Calculated properties

Y2RhZn3 (space group Cm)
functional: r2SCAN meta-GGA
spectral reflectance R(λ) at 450 nm: 53 %
spectral reflectance R(λ) at 550 nm: 57 %
spectral reflectance R(λ) at 633 nm: 62 %
spectral reflectance R(λ) at 650 nm: 63 %

CuS2 (copper disulphide) (space group Pa-3, #205)
functional: r2SCAN meta-GGA
spectral reflectance R(λ) at 450 nm: 26 %
spectral reflectance R(λ) at 550 nm: 12 %
spectral reflectance R(λ) at 633 nm: 8 %
spectral reflectance R(λ) at 650 nm: 16 %

Sr2CuO4 (space group I4/mmm, #139)
functional: r2SCAN meta-GGA
spectral reflectance R(λ) at 450 nm: 42 %
spectral reflectance R(λ) at 550 nm: 31 %
spectral reflectance R(λ) at 633 nm: 43 %
spectral reflectance R(λ) at 650 nm: 42 %

Ca3PdSn5 (space group P-62m)
functional: r2SCAN meta-GGA
spectral reflectance R(λ) at 450 nm: 56 %
spectral reflectance R(λ) at 550 nm: 55 %
spectral reflectance R(λ) at 633 nm: 53 %
spectral reflectance R(λ) at 650 nm: 53 %

LuNi2O4 (space group Fd-3m, #227)
functional: r2SCAN+U
spectral reflectance R(λ) at 450 nm: 5 %
spectral reflectance R(λ) at 550 nm: 28 %
spectral reflectance R(λ) at 633 nm: 30 %
spectral reflectance R(λ) at 650 nm: 29 %

Sr3Hg2 (space group P4/mbm, #127)
functional: r2SCAN meta-GGA
spectral reflectance R(λ) at 450 nm: 77 %
spectral reflectance R(λ) at 550 nm: 67 %
spectral reflectance R(λ) at 633 nm: 71 %
spectral reflectance R(λ) at 650 nm: 71 %

YRh12B6 (space group R-3m, #166)
functional: r2SCAN meta-GGA
spectral reflectance R(λ) at 450 nm: 57 %
spectral reflectance R(λ) at 550 nm: 59 %
spectral reflectance R(λ) at 633 nm: 61 %
spectral reflectance R(λ) at 650 nm: 61 %

VCoPdPt (space group I-4m2)
functional: r2SCAN meta-GGA
spectral reflectance R(λ) at 450 nm: 60 %
spectral reflectance R(λ) at 550 nm: 62 %
spectral reflectance R(λ) at 633 nm: 64 %
spectral reflectance R(λ) at 650 nm: 65 %

La6P5Te (space group C2/m)
functional: r2SCAN+rVV10
spectral reflectance R(λ) at 450 nm: 30 %
spectral reflectance R(λ) at 550 nm: 31 %
spectral reflectance R(λ) at 633 nm: 33 %
spectral reflectance R(λ) at 650 nm: 33 %

Ti5Ru4Ga (space group P4/mmm, #123)
functional: r2SCAN meta-GGA
spectral reflectance R(λ) at 450 nm: 59 %
spectral reflectance R(λ) at 550 nm: 58 %
spectral reflectance R(λ) at 633 nm: 57 %
spectral reflectance R(λ) at 650 nm: 57 %

ZrNb2Si (space group Cmcm, #63)
functional: r2SCAN meta-GGA
spectral reflectance R(λ) at 450 nm: 47 %
spectral reflectance R(λ) at 550 nm: 55 %
spectral reflectance R(λ) at 633 nm: 55 %
spectral reflectance R(λ) at 650 nm: 55 %

ScGaAl (space group Pnma, #62)
functional: r2SCAN meta-GGA
spectral reflectance R(λ) at 450 nm: 52 %
spectral reflectance R(λ) at 550 nm: 51 %
spectral reflectance R(λ) at 633 nm: 53 %
spectral reflectance R(λ) at 650 nm: 54 %